## Si$_{0.5}$Ge$_{0.5}$(100)-(2×1):H surface (initially one H per dimer atom) with HCl added at a coverage of 4.9 nm⁻², recoil ejection of SiHCl2 from the surface, COM kick to SiHCl$_{2}$ along the outward normal, 1 Si-Ge bond to slab, group's Si at depth 2.42 Å from topmost atom, A$_{cell}$ = 1.22 nm², T = 0 K
r2SCAN molecular dynamics results
remark: not checked against measurements; may be off, as the trajectory didn't conserve energy well
est. post-escape outward K.E. of SiHCl$_{2}$ (recoil energy 2.918 eV): 0.09 eV